First-principles data

formula, symmetry, case, theory, remark, ΔHf [eV atom⁻¹], experimental value
Bi1 La1 O1 Te2, P4/nmm, -, r²SCAN+D4, doubtful: it includes the strain energy of another functional's geometry, -1.74, -
hexagonal YPdAl, P-62m, -, MACE-MPA-0 (machine-learned potential), -, -0.89, -
Ge1 In2 Mo1 S8, I-4m2, -, PBEsol, -, -0.23, -
K4Ag2SbBi, Amm2, -, PET-MAD-S 1.6 (machine-learned potential), -, -0.47, -
Al1 Ga1 Lu6 O12, R-3, -, r²SCAN, -, -3.57, -
In1 N2 P2 Y3, P4/mmm, -, PBEsol, -, -0.95, -
cubic BaF2, Fm-3m, -, PBE, -, -3.86, "formation enthalpy = -286.9 kcal/mol (single crystal, 298 K)"
Nb1 S2 Se2 W1, Pm, -, rev-vdW-DF2, -, -0.93, -
N6 Ta5 V1, P-6, -, MACE-MPA-0 (machine-learned potential), -, -0.98, -
Bi4S3Se3, -, sheet, rVV10, -, -0.34, -
Ba3 Nb1 O8 Ta1, R3m, -, LDA, doubtful: it includes the strain energy of another functional's geometry, -3.22, -
Se4 Ta1 W1, C2/m, -, PET-MAD-S 1.6 (machine-learned potential), doubtful: it includes the strain energy of another functional's geometry, -0.76, -
Hf5WMo2N8, Pm, -, rVV10, doubtful: it includes the strain energy of another functional's geometry, -1.11, -
Bi2 La1 Se4 Y1, P4/mmm, -, LDA, -, -0.99, -
Cu3Au-type NbIr3, -, -, RPBE, doubtful: it includes the strain energy of another functional's geometry, -0.62, -
Cu2 Ti1 Zr1, Cm, -, PET-MAD-S 1.6 (machine-learned potential), -, -0.09, -